First-principles data

rev-vdW-DF2 gives the antiparallel heterobilayer of HfS2 (top) and GaS (bottom) under the AbbA BaC → AbbA CbA sliding transition (sites lettered from the bottom, anions in capitals, strained to a common lattice) (remark: not checked against measurements; this method probably binds layers somewhat too strongly) an interlayer binding energy (in AbbA CbA stacking) of 17.69 meV/Å², a sliding barrier (out of AbbA CbA stacking) of 21.86 meV per unit cell, a sliding barrier per area (out of AbbA CbA stacking) of 1.939 meV/Å² and a sliding barrier (out of AbbA BaC stacking) of 6.61 meV per unit cell.
r²SCAN+rVV10 predicts that ZrSSe on ZrSe2 with the S plane at the interface (S-Zr-Se upward), sliding from AbC AbC to AbC BcA stacking (sites lettered from the bottom, anions in capitals, strained to a common lattice) (remark: not checked against measurements) has an interlayer binding energy (in AbC AbC stacking) of 17.23 meV/Å², a sliding barrier (out of AbC AbC stacking) of 27.93 meV per unit cell, a sliding barrier per area (out of AbC AbC stacking) of 2.280 meV/Å², a sliding barrier (out of AbC BcA stacking) of 3.98 meV per unit cell and a peak interlayer shear stress (out of AbC AbC stacking) of 424 MPa.